Simulation summary

FeSi-type osmium monosilicide in P2_13, #198, temperature: 300, doping: 20
functional: r2SCAN's bands with HSE06's correction to the gap (without spin-orbit coupling)
calculated band gap of the bands used, negative for an overlap: 1.13 eV